Zn$_3$MgO$_4$ [Amm2] was studied in PBEsol, where its cell volume per atom equals 11.8 Å³ per atom. A (100)-oriented surface of Hf$_2$N$_2$O [C2/m] (d$_{slab}$ = 11.1 Å) was studied in PBEsol, where its surface energy σ equals 1.74 J/m2.